Computed values

- alpha-lithium aluminum hydride: r2SCAN meta-GGA total magnetic moment per atom 0.00 μB/atom
- Ru5 Si4 W1 [R-3m]: r2SCAN meta-GGA (remark: the magnetic order is undecided) total magnetic moment per atom 0.06 μB/atom
- Rb1 S3 Sb1 [P2<sub>1</sub>]: r2SCAN+rVV10 total magnetic moment per atom 0.00 μB/atom
- ZnAl2GeN4 [I-42m]: r2SCAN meta-GGA total magnetic moment per atom 0.00 μB/atom